With GGA-PBEsol, we obtain for rhombohedral Ca₃MnNiO₆ (R3̄c, no. 167) (-3.6% biaxial strain in the (11-20) plane) (remark: not the ground state) a theoretical band gap of 0.8 eV.
Calculations on hexagonal Al₃Hf₂Ti₂ (P6/mmm, no. 191) (-1.5% uniaxial strain along [1-100]) with SCAN+rVV10 yield a theoretical band gap of 0.0 eV.
Calculations on cubic CaFeGeO₆Sr (F4̄3m, no. 216) (on the lattice of SrCaFeSnO6) with PBEsol+DMFT yield a theoretical band gap of 0.0 eV.
With r²SCAN, we obtain for monoclinic PbPdS₂Te (C2/m, no. 12) a theoretical band gap of 0.4 eV.
Calculations on trigonal As₂BaCaHg₂ (P3̄m1, no. 164) with r²SCAN yield a theoretical band gap of 0.0 eV.
With LDA, we obtain for trigonal Co₂Cu₃Ni (P3m1, no. 156) a theoretical band gap of 0.0 eV.
With HSE06, we obtain for monoclinic SSeTl₄ (C2/m, no. 12) (-2.4% biaxial strain in the (010) plane) a theoretical band gap of 0.0 eV.
Calculations on tetragonal Sb₄SiSnZn₂ (I4̄, no. 82) with SCAN0 yield a theoretical band gap of 1.5 eV.